{"compound": "H at an interstitial site in amorphous Ga-Zn oxide (Ga:Zn = 1:5 at. ratio)", "system": "150-atom sample no. 4", "method": "HISS + transition-state theory with r2SCAN prefactors", "remark": "a learned potential made the glass; the activation energy is too high, to judge by measurements", "log₁₀(D₀ / cm² s⁻¹) for charge state +1, 100–400 °C": -1.7}